Calculated properties

We ran PET-OMAD-S (machine-learned potential) on Ti2Zr4B3C [C2] and found that its bulk modulus is 124 GPa. When Sb2Ga2S5Se [C2] is calculated with PBEsol, the bulk modulus is 33 GPa. When Cd$_3$HgZn$_2$Te$_3$Se$_3$ [Cm, monoclinic] is calculated with PET-OMat-S (machine-learned potential), the bulk modulus is 41 GPa. When Gd5ScTeO12 [No. 1] is calculated with MACE-MPA-0 (machine-learned potential), the bulk modulus is 132 GPa. When Ca$_2$VI$_6$ [P$\bar{3}$1m, trigonal] is calculated with PET-OMat-S+D3(BJ) (machine-learned potential), the bulk modulus is 15 GPa. When Ru2AlP [P4/mmm] is calculated with vdW-DF2, the bulk modulus is 178 GPa. We ran PBEsol on TaNi$_2$ [Immm, orthorhombic] and found that its bulk modulus is 235 GPa. We ran HSE06 on Ta2Ru3Al [P4/mmm] and found that its bulk modulus is 260 GPa. We ran MACE-MPA-0 (machine-learned potential) on Ca$_2$Al$_3$ [Immm, orthorhombic] and found that its bulk modulus is 46 GPa. We ran PBEsol on PbCd$_4$Se$_5$ [I$\bar{4}$, tetragonal] and found that its bulk modulus is 47 GPa. We ran EAM (force field) on CoAu$_3$ [R$\bar{3}$m, rhombohedral] and found that its bulk modulus is 174 GPa. When ZnAgGaTe$_3$ [Cm, monoclinic] is calculated with PBEsol, the bulk modulus is 49 GPa. We ran PET-OMAD-S (machine-learned potential) on ordered Ge$_{0.2}$Si$_{0.8}$C [Imm2, orthorhombic] and found that its bulk modulus is 206 GPa. We ran PET-MAD-S 1.6 (machine-learned potential) on NaIn2BiI6 [R3] and found that its bulk modulus is 13 GPa. When Ag$_2$AuIn [P4/mmm, tetragonal] is calculated with optPBE-vdW, the bulk modulus is 82 GPa. We ran PET-OMAD-S+D3(BJ) (machine-learned potential) on Li2InAlSe4 [I-4] and found that its bulk modulus is 40 GPa. When Ca$_2$HgO$_3$ [R$\bar{3}$m, rhombohedral] is calculated with SevenNet-0 (machine-learned potential), the bulk modulus is 78 GPa. We ran PET-MAD-S 1.6 (machine-learned potential) on TaMo$_2$Pt [Ama2, orthorhombic] and found that its bulk modulus is 207 GPa. We ran HSE06 on LaTa2Ir2 [I4/mmm] and found that its bulk modulus is 164 GPa. We ran PBEsol on YNi$_4$In [F$\bar{4}$3m, cubic] and found that its bulk modulus is 152 GPa. We ran HSE12s on YScAg2S4 [Cmm2] and found that its bulk modulus is 73 GPa. We ran r2SCAN on PdSn$_2$ [Fm$\bar{3}$m, cubic] and found that its bulk modulus is 90 GPa. We ran PET-MAD-S 1.6 (machine-learned potential) on K2Li2Cd2Se3S [C2] and found that its bulk modulus is 24 GPa. When ScTaN2O [Ima2] is calculated with SevenNet-0 (machine-learned potential) (remark: doubtful), the bulk modulus is 221 GPa.